Compound; Space group; Theory; Remark; Result
Mg2ScZrAu2Cu2; P-4m2; PET-OMat-S (machine-learned potential); -; "elastic constant C44 47.17 GPa; Poisson's ratio (Hill average) 0.358; longitudinal speed of sound in a polycrystal 4.069 km/s; transverse speed of sound in a polycrystal 1.915 km/s; elastic Debye temperature 246.4 K"
hexagonal NiO2Sn; P6_3/mmc, no. 194; PET-OMat-S (machine-learned potential); not the ground state; "elastic constant C44 54.18 GPa; Poisson's ratio (Hill average) 0.279; longitudinal speed of sound in a polycrystal 5.552 km/s; transverse speed of sound in a polycrystal 3.072 km/s; elastic Debye temperature 430.6 K"
MgSc2Zn; Fm-3m; DFT-HSE06; -; "elastic constant C44 65.70 GPa; Poisson's ratio (Hill average) 0.237; longitudinal speed of sound in a polycrystal 5.685 km/s; transverse speed of sound in a polycrystal 3.340 km/s; elastic Debye temperature 400.7 K"
AgBa2TlI6; R3; PET-MAD-S 1.6 (machine-learned potential); -; "elastic constant C44 6.21 GPa; Poisson's ratio (Hill average) 0.397; longitudinal speed of sound in a polycrystal 2.134 km/s; transverse speed of sound in a polycrystal 0.881 km/s; elastic Debye temperature 82.61 K"
tetragonal AlAs5Ga2Tl2; I-4m2, no. 119; DFT-PBEsol; -; "elastic constant C44 39.77 GPa; Poisson's ratio (Hill average) 0.279; longitudinal speed of sound in a polycrystal 4.010 km/s; transverse speed of sound in a polycrystal 2.219 km/s; elastic Debye temperature 250.1 K"
BAl2P2As; I-4m2; PET-OMAD-S (machine-learned potential); -; "elastic constant C44 57.91 GPa; Poisson's ratio (Hill average) 0.284; Vickers hardness (empirical estimate) 7.305 GPa; longitudinal speed of sound in a polycrystal 7.166 km/s; transverse speed of sound in a polycrystal 3.938 km/s; elastic Debye temperature 499.7 K"
cubic Hf2NbPt; Fm-3m, no. 225; DFT-PBEsol; -; "elastic constant C44 66.80 GPa; Drude plasma energy (mean over directions) 4.571 eV; resistivity times mean free path, ρλ (mean over directions) 9.793 10⁻¹⁶ Ω m²; Poisson's ratio (Hill average) 0.322; longitudinal speed of sound in a polycrystal 4.209 km/s; transverse speed of sound in a polycrystal 2.156 km/s"
Mg2Zn4S5Se; P3m1; MACE-MPA-0 (machine-learned potential); -; "elastic constant C44 21.41 GPa; Poisson's ratio (Hill average) 0.318; longitudinal speed of sound in a polycrystal 5.241 km/s; transverse speed of sound in a polycrystal 2.710 km/s; elastic Debye temperature 323.4 K"
tetragonal AlBaSnZn2; I4mm, no. 107; SevenNet-0 (machine-learned potential); doubtful: it relaxed to a cell whose proportions differ from the given one's by over 8%; "elastic constant C44 9.30 GPa; Poisson's ratio (Hill average) 0.377; longitudinal speed of sound in a polycrystal 3.058 km/s; transverse speed of sound in a polycrystal 1.360 km/s; elastic Debye temperature 156.8 K"
BaCoAsO6; P312; MACE-MPA-0+D3(BJ) (machine-learned potential); -; "elastic constant C44 29.13 GPa; Poisson's ratio (Hill average) 0.330; longitudinal speed of sound in a polycrystal 5.152 km/s; transverse speed of sound in a polycrystal 2.592 km/s; elastic Debye temperature 363.3 K"
trigonal Ba3Zn2; P-3m1, no. 164; PET-OMAD-S (machine-learned potential); -; "elastic constant C44 10.29 GPa; Poisson's ratio (Hill average) 0.263; longitudinal speed of sound in a polycrystal 2.441 km/s; transverse speed of sound in a polycrystal 1.385 km/s; elastic Debye temperature 135.9 K"
In5AlSb5As; P3m1; DFT-PBEsol; -; "elastic constant C44 19.64 GPa; Poisson's ratio (Hill average) 0.294; Vickers hardness (empirical estimate) 3.309 GPa; longitudinal speed of sound in a polycrystal 3.710 km/s; transverse speed of sound in a polycrystal 2.004 km/s; elastic Debye temperature 208.5 K"
tetragonal Ta2Ti2W; I4mm, no. 107; PET-OMat-S (machine-learned potential); -; "elastic constant C44 21.38 GPa; Poisson's ratio (Hill average) 0.425; longitudinal speed of sound in a polycrystal 3.873 km/s; transverse speed of sound in a polycrystal 1.399 km/s; elastic Debye temperature 183.0 K"
Ga2Sc2AlN5; R3m; PET-OMat-S (machine-learned potential); -; "elastic constant C44 113.3 GPa; Poisson's ratio (Hill average) 0.240; longitudinal speed of sound in a polycrystal 8.360 km/s; transverse speed of sound in a polycrystal 4.891 km/s; elastic Debye temperature 744.2 K"
cubic NiTi2W; Fm-3m, no. 225; DFT-PBEsol; -; "elastic constant C44 83.11 GPa; Poisson's ratio (Hill average) 0.308; longitudinal speed of sound in a polycrystal 5.529 km/s; transverse speed of sound in a polycrystal 2.914 km/s; elastic Debye temperature 400.5 K"
tetragonal As2Ba2Ca2O; I4/mmm, no. 139; MACE-MPA-0 (machine-learned potential); -; "elastic constant C44 22.52 GPa; Poisson's ratio (Hill average) 0.209; longitudinal speed of sound in a polycrystal 4.161 km/s; transverse speed of sound in a polycrystal 2.524 km/s; elastic Debye temperature 274.5 K"